DFT results

Cd3SeTe2 in P3m1 was studied in PBEsol, where its calculated energy band gap equals 0.2 eV.